Task: estimate the hybrid DFT (HSE06) result for C8 K6 Ni1 [I4/mmm].
Answer: calculated bandgap 3.27 eV

Task: estimate the r2SCAN+rVV10 result for F4 Li1 Rb3 [R-3c].
Answer: volume per atom 18.9 Å3/atom